With LAK on r²SCAN geometries, we obtain for an H atom (of a hydroxyl; nearest O at 0.974 and 1.92 Å; its O has In at 2.13 Å (which has 6 O), Ga at 2.20 Å (5 O), In at 2.25 Å (6 O)) at interstitial H (charge +1; as a hydroxyl; nearest metals Ga at 2.2 Å, In at 2.6 Å, In at 2.6 Å, In at 2.7 Å and In at 2.7 Å) in a-In-Ga-O (cation ratio In:Ga = 3:1) (remark: such values missed their lab check, which had only other elements; a learned potential made the glass) a nuclear quadrupole coupling constant C_Q of ²H of 0.265 MHz and a quadrupolar asymmetry of 0.03. Calculations on a defect pair of Y on the Zr site and H at an interstitial site in baddeleyite (O2Zr) (charge 0) with r²SCAN yield a net Bader charge of one oxygen atom located 1.1 Å from the centre of the defect of -1.38 e, an O QTAIM charge (single atom, 2.2 Å from the defect centre, lower-valued of 2 site types there) of -1.37 e, an O QTAIM charge (single atom, 2.2 Å from the defect centre, higher-valued of 2 site types there) of -1.31 e, a net Bader charge of one oxygen atom located 2.3 Å from the centre of the defect of -1.37 e, a net Bader charge of one oxygen atom located 2.7 Å from the centre of the defect of -1.32 e and a net Bader charge of one zirconium atom located 2.8 Å from the centre of the defect of 2.65 e. With LAK on r²SCAN geometries, we obtain for an In atom (bonded to 6 O at 2.08 to 2.57 Å) in a-In-Ga-O (cation ratio In:Ga = 1:5) (defect-free, quenched sample 3) (remark: such values missed their lab check, which had only other elements; a learned potential made the glass) a QCC C_Q for In-115 of -186 MHz. With r²SCAN, we obtain for an Ga atom inserted into amorphous La2Si2O7 (charge +2, mean over cells' lowest sites) (remark: this method missed its lab check; a learned potential made the glass) a shortest interatomic distance from Ga of 1.83 Å.